Calculated properties

* amorphous In-Ga-O with In:Ga = 3:1, 12 O atoms (those within 4 Å of the defect) at an O vacancy (charge 0; the missing O was bonded to 2 In and 1 Ga; nearest metals Ga at 1.6 Å, In at 2.0 Å, In at 2.6 Å, In at 2.9 Å and In at 3.7 Å): r²SCAN (remark: not checked against measurements; a learned potential made the glass) average defect-induced change in the initial-state O 1s binding energy of the same atoms -0.05 eV
* gaseous TeH(NHMe), name: hydrido(methylamido)tellurium: ωB97X-D3(BJ) Hirshfeld atomic charge of Te 0.11 e, Hirshfeld charge of the monatomic H ligand on the Te center -0.02 e, Hirshfeld charge on the methylamido ligand -0.09 e
* Al/Sc-terminated Al₃Sc(111) with adsorbed cyclo-CCCHCHCH: r²SCAN+rVV10//rev-vdW-DF2 (remark: the same calculation in rev-vdW-DF2 missed its lab check) formation energy (reference species: CH₄(g), H₂(g)) 6.00 eV
* the reaction CH3CH(CH3)OH* → CH3CH(CH2)OH* + H* on Ru(0001) precovered with 1.9 (EtCp) per nm², 1.59 nm² cell: r²SCAN+rVV10//rev-vdW-DF2 (remark: the same calculation in rev-vdW-DF2 missed its lab check on clean surfaces' barriers; the clean surface's cell may differ in width) ETS(covered) − ETS(clean), both relative to the gas phase 0.43 eV
* reaction Mo(PhEt)2* → Mo(cyclo[C(CHCH3)CHCHCHCHCH])(PhEt)* + H* on Mo(110) precovered with 4.6 CN per nm², 1.75 nm² cell, PhEt: ethylbenzene: optB88-vdW//rev-vdW-DF2 (remark: the same calculation in rev-vdW-DF2 missed its lab check on clean surfaces' barriers; it binds differently on the clean surface; the clean surface's cell may differ in width) ETS(covered) − ETS(clean), both relative to the gas phase 0.55 eV
* m-hafnium dioxide, (C_{O} + Sn_{Hf}) complex, charge -2, on the O site with 4 Hf at 2.14 to 2.25 Å, atom: C with 1 Sn at 2.05 Å, 3 Hf at 2.16 to 2.18 Å and 1 O at 2.62 Å, part of the defect: HSE06 ΔSCF on r²SCAN geometries (remark: such values missed their lab check) C 1s core-level binding energy shift relative to interstitial C in charge state +4 -11.93 eV
* reaction IrCl* → Ir* + Cl* on Ir(111) precovered with 7.8 CO per nm², 1.03 nm² cell: r²SCAN+rVV10//rev-vdW-DF2 (remark: this method puts whole depositions too far uphill; the layer rearranges into a higher form than its reference, and a lower one may exist) reaction energy for separately adsorbed reactants and products 0.76 eV
* AlSb [F-43m], In on Al's site, neutral, 1e20 defects/cm³: HSE06 (partly with r²SCAN force constants) + T-matrix and Boltzmann transport (remark: the same calculation in r2SCAN missed its lab check) kL (T = 300 K, boundary scattering length 20 nm) 5.33 W m⁻¹ K⁻¹, kL (T = 300 K, boundary scattering length 100 nm) 12.0 W m⁻¹ K⁻¹, kL (T = 300 K, boundary scattering length 1000 nm) 22.8 W m⁻¹ K⁻¹
* the aqueous cleavage of the Si-Si bond of SiH2(SiH3)-SiH3 (a cluster model of silicon) by OH⁻ with N(CH3)4⁺, 3 further explicit waters, etchant at 1 mol/L, its parts already together, associative path: r²SCAN-D4/SMD//B3LYP-D4 (remark: this method missed its lab check; the change with temperature is unreliable) log10 of the reaction rate per bond in 1/s from the Eyring equation at 80 °C with the preassociated etchant complex at 1 M 2.7
* amorphous Ga-Zn-O with Ga:Zn = 5:1, Ga atom (neighbours O at 1.84, 1.86, 1.87 and 1.89 Å; nearest metal Ga at 3.00 Å; 4.53 Å from the defect) at an O vacancy holding one H (charge 0; as H on metal; the missing O was bonded to 3 Ga; nearest metals Ga at 1.7 Å, Ga at 2.2 Å, Ga at 2.4 Å, Ga at 3.1 Å and Zn at 3.5 Å): r²SCAN (remark: a learned potential made the glass; this form is never the stable one in HSE06) Ns↑ − Ns↓ in the atom's PAW sphere 0.005 electrons, p-electron spin moment of the atom within its PAW sphere 0.004 electrons, d spin density integrated over the atom's PAW sphere 0.001 electrons
* the gas-phase reaction ZnCl2(CO) → ZnCl2 + CO: r²SCAN-D4//PBE0-D3(BJ) (remark: not checked against measurements) bond strength as the dissociation enthalpy at T = 298 K 17.9 kJ/mol
* pair of neutral Te and Bi atoms in vacuum, lowest electronic state found, relative to the separate atoms: scalar-relativistic PBE0 (remark: not checked against measurements) potential energy of interaction with the atoms 0.9 Å apart 603.7 eV, potential energy of interaction with the atoms 1 Å apart 384.0 eV, potential energy of interaction with the atoms 1.1 Å apart 246.9 eV
* amorphous multicomponent oxide with In, Ga and Zn cations in a mole ratio of 1:2:1, O atom (bonded to 1 In, 2 Ga and 1 Zn at 1.88 to 2.28 Å), defect-free, quenched sample 3: LAK on r²SCAN geometries (remark: such values missed their lab check; a learned potential made the glass) ¹⁷O quadrupolar coupling constant C_Q 1.17 MHz
* amorphous form of InGaZnO₄, Zn atom (neighbours O at 1.94, 1.96 and 2.08 Å; H at 1.58 Å; nearest metal Zn at 3.02 Å; 1.58 Å from the defect) at interstitial H (charge -1; as H on metal; nearest metals Zn at 1.6 Å, Zn at 1.7 Å, Zn at 3.0 Å, Ga at 3.1 Å and Zn at 3.2 Å): HSE06 on r²SCAN geometries (remark: such values missed their lab check; a learned potential made the glass; usually not the lowest form at this charge) ⁶⁷Zn NQCC (C_Q) -20.7 MHz, quadrupole asymmetry parameter η 0.60
* tetragonal PbTiO3 [P4mm], Y on Pb's site: r²SCAN with HSE06 band edges (remark: a further charge may be stable; this method missed its lab check) q_max (stable charge states) 1 e, lowest charge state that is stable 0.00 e
* fluorinated rutile SnO₂(110) surface with F coverage of 9.3 nm⁻², reaction Sn* + 4 F* + 4 Hhfac(g) → Sn vacancy + Sn(hfac)4(g) + 4 HF(g) at a top Sn atom (originally bonded to 5 O and 1 F), 1.29 nm² cell: r²SCAN+rVV10 (remark: this method missed its lab check on which materials etch; sensitive to the slab's thickness; the last uptake includes an O atom's return to its site) overall ΔE per removed atom 5.51 eV
* rutile germanium oxide, In_{Ge}, charge -1, no free-carrier scattering, 1e20 defects/cm³: r²SCAN + T-matrix and Boltzmann transport (remark: this method missed its lab check on dopants that give free carriers; the defect's scattering is probably a little low) lattice thermal conductivity perpendicular to the c axis at 300 K 34.8 W m⁻¹ K⁻¹, phonon thermal conductivity parallel to the c-axis at T = 300 K 55.9 W m⁻¹ K⁻¹
* CHC* on O-precovered Rh(111), 6.0 O nm⁻², 1.01 nm² cell: rev-vdW-DF2 (remark: this method missed its lab check on clean surfaces) formation energy (reference species: CH₄(g), H₂(g)) 3.24 eV, coverage-induced change in adsorption energy from the clean surface (positive if weaker) 0.80 eV
* HZO [Pc, #7], W_{Hf}, net spin 2 μB at charge -2 and 1 μB at charge -3: DD-r²SCAN (remark: one charge is never the lowest (negative U); the host also self-traps holes; such values missed their lab check) 0 K emission peak width (FWHM) for capture of a VBM hole by the -3 charge state 0.41 eV
* Cu on Se's site in free-standing monolayer 2H-WSe2: HSE (remark: such sites, shapes and spins missed their lab check) μ_spin, net, at charge +1 0.0 Bohr magnetons, nearest-neighbour Cu–W distance in charge state +1 2.65 Å, Cu Bader charge, charge state +1 0.08 e, μ_spin, net, at charge 0 1 Bohr magnetons, nearest-neighbour Cu–W distance in charge state 0 2.62 Å, Cu Bader charge, charge state 0 0.05 e
* gas-phase dissociation SiCpMe2⁻ → SiMe2⁻ + Cp: ωB97M-V//ωB97X-D3(BJ) (remark: not checked against measurements) ΔE_diss(0 K) 2.87 eV
* the reaction Si3H8* → SiH3SiH2* + SiH3* on Ru/Si-terminated CsCl-type RuSi(110): RPBE//rev-vdW-DF2 (remark: an adsorbate has partly split; the barrier may be too low, as DFT didn't follow the whole path; it probably has a faster way to split) forward activation barrier from the adsorbed reactant 1.13 eV
* Me2AlCl on bare RuAl(110), coverage 1.00 per nm², intact: rev-vdW-DF2 (remark: the same calculation in r2SCAN+rVV10 missed its lab check; at best metastable, as a reacted form is lower in r2SCAN+rVV10) energy of adsorption from one-half of an isolated [(CH3)2AlCl]2 molecule -1.30 eV
* the reaction SiClN(CH3)2* → SiN(CH3)2* + Cl* on Si-terminated NiSi2(111): rev-vdW-DF2 stretched Si-Cl bond length in the TS geometry (bond breaking) 2.38 Å, ν_imag of the transition state (magnitude, slab frozen) 87 cm-1, net charge on the adsorbate at the saddle point (Bader partitioning) -0.17 e, zero-point vibrational energy correction to the forward reaction barrier -0.05 eV